Relaxed structures from a DFT study of CH3OH adsorbed on Hf/N-terminated HfN(100)

They can include metastable forms and reference structures, such as a clean host or a free molecule. Learned potentials proposed many of the starting structures, and made any amorphous part.

A slab (CH4Hf40N40O), relaxed in rev-vdW-DF2 with the first 40 atoms held:
86
Lattice="10.1277 0 0 0 10.1277 0 0 0 25" pbc="T T F"
N 0.01 0 6
Hf 5.074 0 6
N 3.048 1.013 6
Hf 8.112 1.013 6
Hf 1.023 2.026 6
N 6.087 2.026 6
Hf 4.061 3.038 6
N 9.125 3.038 6
N 2.035 4.051 6
Hf 7.099 4.051 6
Hf 0.01 5.064 6
N 5.074 5.064 6
Hf 3.048 6.077 6
N 8.112 6.077 6
N 1.023 7.089 6
Hf 6.087 7.089 6
N 4.061 8.102 6
Hf 9.125 8.102 6
Hf 2.035 9.115 6
N 7.099 9.115 6
Hf 0.01 0 8.265
N 5.074 0 8.265
Hf 3.048 1.013 8.265
N 8.112 1.013 8.265
N 1.023 2.026 8.265
Hf 6.087 2.026 8.265
N 4.061 3.038 8.265
Hf 9.125 3.038 8.265
Hf 2.035 4.051 8.265
N 7.099 4.051 8.265
N 0.01 5.064 8.265
Hf 5.074 5.064 8.265
N 3.048 6.077 8.265
Hf 8.112 6.077 8.265
Hf 1.023 7.089 8.265
N 6.087 7.089 8.265
Hf 4.061 8.102 8.265
N 9.125 8.102 8.265
N 2.035 9.115 8.265
Hf 7.099 9.115 8.265
Hf 5.075 -0.001 10.528
Hf 8.117 1.024 10.528
Hf 1.01 2.032 10.54
Hf 4.061 3.04 10.529
N 9.124 3.039 10.543
Hf 7.11 4.047 10.538
Hf 0.004 5.054 10.533
Hf 3.048 6.078 10.528
Hf 6.085 7.086 10.527
Hf 9.124 8.101 10.528
Hf 2.038 9.117 10.528
N 0.01 0 10.553
N 3.046 1.016 10.555
N 6.086 2.024 10.551
N 2.036 4.053 10.55
N 5.078 5.061 10.564
N 8.112 6.077 10.56
N 1.02 7.086 10.559
N 4.061 8.103 10.555
N 7.101 9.118 10.556
Hf 3.048 1.013 12.712
Hf 6.082 2.024 12.709
Hf 2.042 4.053 12.705
Hf 5.073 5.066 12.726
Hf 8.108 6.09 12.722
Hf 1.023 7.093 12.715
Hf 4.062 8.103 12.715
Hf 7.097 9.115 12.711
Hf 0.008 10.123 12.71
N 5.073 0 12.848
N 8.108 1.006 12.831
N 4.061 3.038 12.849
Hf 9.126 3.033 12.77
N 0.014 5.069 12.841
N 3.047 6.078 12.85
N 6.084 7.094 12.845
N 9.124 8.106 12.847
N 1.026 2.025 12.865
N 7.096 4.051 12.859
N 2.035 9.116 12.85
O 8.898 3.177 15.086
H 8.162 3.818 15.208
H 0.628 2.731 15.81
H 0.257 4.49 15.782
C 9.982 3.486 15.991
H 9.633 3.421 17.03

A slab (CH4Hf40N40O), relaxed in rev-vdW-DF2 with the first 40 atoms held:
86
Lattice="10.1277 0 0 0 10.1277 0 0 0 25" pbc="T T F"
N 0.01 0 6
Hf 5.074 0 6
N 3.048 1.013 6
Hf 8.112 1.013 6
Hf 1.023 2.026 6
N 6.087 2.026 6
Hf 4.061 3.038 6
N 9.125 3.038 6
N 2.035 4.051 6
Hf 7.099 4.051 6
Hf 0.01 5.064 6
N 5.074 5.064 6
Hf 3.048 6.077 6
N 8.112 6.077 6
N 1.023 7.089 6
Hf 6.087 7.089 6
N 4.061 8.102 6
Hf 9.125 8.102 6
Hf 2.035 9.115 6
N 7.099 9.115 6
Hf 0.01 0 8.265
N 5.074 0 8.265
Hf 3.048 1.013 8.265
N 8.112 1.013 8.265
N 1.023 2.026 8.265
Hf 6.087 2.026 8.265
N 4.061 3.038 8.265
Hf 9.125 3.038 8.265
Hf 2.035 4.051 8.265
N 7.099 4.051 8.265
N 0.01 5.064 8.265
Hf 5.074 5.064 8.265
N 3.048 6.077 8.265
Hf 8.112 6.077 8.265
Hf 1.023 7.089 8.265
N 6.087 7.089 8.265
Hf 4.061 8.102 8.265
N 9.125 8.102 8.265
N 2.035 9.115 8.265
Hf 7.099 9.115 8.265
N 0.011 0 10.543
Hf 5.073 0 10.528
Hf 8.124 1.006 10.54
Hf 1.019 2.014 10.533
Hf 4.06 3.039 10.528
N 9.125 3.039 10.548
Hf 7.098 4.048 10.528
Hf 0.012 5.064 10.529
Hf 3.051 6.08 10.529
Hf 6.086 7.088 10.528
Hf 9.13 8.113 10.528
Hf 2.026 9.122 10.538
N 3.049 1.014 10.559
N 6.089 2.022 10.556
N 2.034 4.048 10.558
N 5.074 5.064 10.555
N 8.115 6.08 10.554
N 1.023 7.089 10.552
N 4.058 8.106 10.565
N 7.099 9.113 10.553
Hf 3.062 1.018 12.723
Hf 6.088 2.026 12.715
Hf 9.125 3.045 12.704
Hf 2.039 4.053 12.714
Hf 5.074 5.063 12.715
Hf 8.111 6.075 12.709
Hf 1.023 7.083 12.71
Hf 4.064 8.102 12.726
Hf 7.096 9.114 12.71
N 5.078 0.001 12.845
N 1.025 2.033 12.842
N 4.064 3.04 12.847
N 0.01 5.063 12.849
N 3.049 6.076 12.848
N 6.088 7.09 12.849
N 9.122 8.093 12.831
Hf 0.005 10.124 12.77
N 8.111 1.015 12.865
N 7.1 4.052 12.851
N 2.037 9.112 12.857
O 0.259 10.024 15.086
H 1.214 9.823 15.206
H 8.91 1.102 15.819
H 0.406 1.874 15.783
C 9.981 0.944 15.993
H 0.02 0.625 17.032

A slab (CH4Hf40N40O), relaxed in rev-vdW-DF2 with the first 40 atoms held:
86
Lattice="10.1277 0 0 0 10.1277 0 0 0 25" pbc="T T F"
N 0.01 0 6
Hf 5.074 0 6
N 3.048 1.013 6
Hf 8.112 1.013 6
Hf 1.023 2.026 6
N 6.087 2.026 6
Hf 4.061 3.038 6
N 9.125 3.038 6
N 2.035 4.051 6
Hf 7.099 4.051 6
Hf 0.01 5.064 6
N 5.074 5.064 6
Hf 3.048 6.077 6
N 8.112 6.077 6
N 1.023 7.089 6
Hf 6.087 7.089 6
N 4.061 8.102 6
Hf 9.125 8.102 6
Hf 2.035 9.115 6
N 7.099 9.115 6
Hf 0.01 0 8.265
N 5.074 0 8.265
Hf 3.048 1.013 8.265
N 8.112 1.013 8.265
N 1.023 2.026 8.265
Hf 6.087 2.026 8.265
N 4.061 3.038 8.265
Hf 9.125 3.038 8.265
Hf 2.035 4.051 8.265
N 7.099 4.051 8.265
N 0.01 5.064 8.265
Hf 5.074 5.064 8.265
N 3.048 6.077 8.265
Hf 8.112 6.077 8.265
Hf 1.023 7.089 8.265
N 6.087 7.089 8.265
Hf 4.061 8.102 8.265
N 9.125 8.102 8.265
N 2.035 9.115 8.265
Hf 7.099 9.115 8.265
Hf 5.074 0.001 10.528
Hf 8.113 1.014 10.528
Hf 1.026 2.023 10.529
Hf 4.068 3.048 10.538
Hf 7.088 4.055 10.533
Hf 0.01 5.062 10.529
N 5.074 5.063 10.543
Hf 3.059 6.071 10.528
N 8.113 6.076 10.548
Hf 6.08 7.077 10.54
Hf 9.122 8.104 10.528
Hf 2.034 9.116 10.528
N 0.01 0 10.555
N 3.052 1.016 10.565
N 6.088 2.025 10.559
N 9.122 3.04 10.558
N 2.035 4.051 10.552
N 1.026 7.087 10.554
N 4.059 8.102 10.553
N 7.096 9.112 10.556
Hf 0.009 0 12.715
Hf 3.049 1.01 12.726
Hf 6.092 2.012 12.723
Hf 9.127 3.035 12.714
Hf 2.03 4.051 12.71
Hf 8.119 6.077 12.704
Hf 1.022 7.091 12.709
Hf 4.061 8.106 12.711
Hf 7.1 9.113 12.715
N 8.114 1.01 12.846
N 1.022 2.025 12.848
N 7.107 4.049 12.842
N 0.01 5.064 12.849
Hf 5.071 5.069 12.77
N 3.04 6.08 12.831
N 2.036 9.113 12.849
N 5.075 10.123 12.845
N 4.058 3.037 12.858
N 6.089 7.091 12.865
N 9.126 8.102 12.851
O 4.973 4.819 15.086
H 4.774 3.865 15.213
H 6.952 4.681 15.783
H 6.176 6.303 15.812
C 6.021 5.232 15.991
H 5.704 5.07 17.031

A slab (CH4Hf40N40O), relaxed in rev-vdW-DF2 with the first 40 atoms held:
86
Lattice="10.1277 0 0 0 10.1277 0 0 0 25" pbc="T T F"
N 0.01 0 6
Hf 5.074 0 6
N 3.048 1.013 6
Hf 8.112 1.013 6
Hf 1.023 2.026 6
N 6.087 2.026 6
Hf 4.061 3.038 6
N 9.125 3.038 6
N 2.035 4.051 6
Hf 7.099 4.051 6
Hf 0.01 5.064 6
N 5.074 5.064 6
Hf 3.048 6.077 6
N 8.112 6.077 6
N 1.023 7.089 6
Hf 6.087 7.089 6
N 4.061 8.102 6
Hf 9.125 8.102 6
Hf 2.035 9.115 6
N 7.099 9.115 6
Hf 0.01 0 8.265
N 5.074 0 8.265
Hf 3.048 1.013 8.265
N 8.112 1.013 8.265
N 1.023 2.026 8.265
Hf 6.087 2.026 8.265
N 4.061 3.038 8.265
Hf 9.125 3.038 8.265
Hf 2.035 4.051 8.265
N 7.099 4.051 8.265
N 0.01 5.064 8.265
Hf 5.074 5.064 8.265
N 3.048 6.077 8.265
Hf 8.112 6.077 8.265
Hf 1.023 7.089 8.265
N 6.087 7.089 8.265
Hf 4.061 8.102 8.265
N 9.125 8.102 8.265
N 2.035 9.115 8.265
Hf 7.099 9.115 8.265
Hf 5.076 0.003 10.527
Hf 8.113 1.011 10.528
Hf 1.029 2.035 10.533
Hf 4.05 3.043 10.538
Hf 7.099 4.049 10.529
N 2.037 4.051 10.543
Hf 0.023 5.057 10.54
Hf 3.043 6.066 10.528
Hf 6.086 7.09 10.528
Hf 9.123 8.1 10.528
Hf 2.036 9.116 10.528
N 0.013 0.003 10.559
N 3.049 1.013 10.56
N 6.082 2.028 10.564
N 9.125 3.037 10.55
N 5.075 5.065 10.551
N 8.115 6.074 10.554
N 1.023 7.09 10.553
N 4.059 8.099 10.556
N 7.099 9.114 10.554
Hf 3.053 0.999 12.723
Hf 6.087 2.023 12.726
Hf 9.118 3.036 12.705
Hf 5.079 5.066 12.709
Hf 8.113 6.076 12.712
Hf 1.025 7.094 12.71
Hf 4.064 8.102 12.711
Hf 7.099 9.114 12.714
Hf 0.009 10.124 12.715
N 8.113 1.011 12.85
N 1.018 2.02 12.84
Hf 2.034 4.057 12.77
N 7.1 4.051 12.849
N 3.053 6.084 12.831
N 6.088 7.089 12.848
N 2.036 9.112 12.847
N 5.076 10.123 12.845
N 4.064 3.038 12.857
N 0.007 5.064 12.865
N 9.126 8.101 12.85
O 2.262 3.915 15.085
H 2.993 3.27 15.214
H 0.764 2.618 15.79
H 0.406 4.381 15.804
C 1.175 3.621 15.991
H 1.525 3.691 17.03

A slab (CH4Hf40N40O), relaxed in rev-vdW-DF2 with the first 40 atoms held:
86
Lattice="10.1277 0 0 0 10.1277 0 0 0 25" pbc="T T F"
N 0.01 0 6
Hf 5.074 0 6
N 3.048 1.013 6
Hf 8.112 1.013 6
Hf 1.023 2.026 6
N 6.087 2.026 6
Hf 4.061 3.038 6
N 9.125 3.038 6
N 2.035 4.051 6
Hf 7.099 4.051 6
Hf 0.01 5.064 6
N 5.074 5.064 6
Hf 3.048 6.077 6
N 8.112 6.077 6
N 1.023 7.089 6
Hf 6.087 7.089 6
N 4.061 8.102 6
Hf 9.125 8.102 6
Hf 2.035 9.115 6
N 7.099 9.115 6
Hf 0.01 0 8.265
N 5.074 0 8.265
Hf 3.048 1.013 8.265
N 8.112 1.013 8.265
N 1.023 2.026 8.265
Hf 6.087 2.026 8.265
N 4.061 3.038 8.265
Hf 9.125 3.038 8.265
Hf 2.035 4.051 8.265
N 7.099 4.051 8.265
N 0.01 5.064 8.265
Hf 5.074 5.064 8.265
N 3.048 6.077 8.265
Hf 8.112 6.077 8.265
Hf 1.023 7.089 8.265
N 6.087 7.089 8.265
Hf 4.061 8.102 8.265
N 9.125 8.102 8.265
N 2.035 9.115 8.265
Hf 7.099 9.115 8.265
Hf 5.072 0 10.529
Hf 8.114 1.016 10.528
Hf 1.024 2.025 10.528
N 6.086 2.025 10.548
Hf 4.065 3.05 10.533
Hf 7.087 4.058 10.54
Hf 0.011 5.064 10.528
N 5.073 5.064 10.543
Hf 3.058 6.07 10.538
Hf 6.081 7.078 10.528
Hf 9.126 8.104 10.528
Hf 2.033 9.111 10.529
N 0.01 0 10.555
N 3.05 1.016 10.558
N 9.122 3.042 10.556
N 2.035 4.05 10.559
N 8.112 6.078 10.553
N 1.026 7.086 10.565
N 4.061 8.102 10.552
N 7.097 9.111 10.554
Hf 0.01 0.001 12.714
Hf 3.045 1.011 12.714
Hf 6.087 2.019 12.704
Hf 9.123 3.038 12.715
Hf 2.022 4.046 12.723
Hf 8.116 6.077 12.71
Hf 1.02 7.089 12.726
Hf 4.061 8.108 12.71
Hf 7.101 9.116 12.709
N 5.074 0 12.849
N 1.02 2.024 12.847
N 4.059 3.031 12.842
N 0.006 5.063 12.845
Hf 5.079 5.067 12.77
N 6.09 7.098 12.831
N 9.123 8.102 12.849
N 2.034 9.116 12.848
N 8.112 1.012 12.851
N 7.101 4.049 12.865
N 3.047 6.08 12.857
O 4.828 5.168 15.086
H 3.873 5.364 15.212
H 4.697 3.192 15.791
H 6.317 3.972 15.813
C 5.246 4.125 15.994
H 5.085 4.447 17.032
